DFT results

[HSE06-D3(BJ)//r2SCAN+rVV10 with a ωB97M-V cluster correction] hydroxylated (0001) surface of α-quartz SiO2 with 9.7 geminal Si-OH groups per nm², etch step (*O)Si(OH)3 + H2O(g) → *OH + Si(OH)4(g) (H2O breaking the last Si-O back bond; once the site has reacted with 1 H2O), 1.44 nm² surface cell (remark: not checked against measurements; a better way to the gas may need less): desorption energy of the gas-phase product = 1.44 eV